DFT results

- Ti-W-Al compound TiWAl6 (C2/m), neutral aluminum monovacancy (V_Al) (next to 8 Al, 2 Ti and 2 W), 24-atom supercell, referenced to the pure elements: DFT-r2SCAN defect formation energy 1.81 eV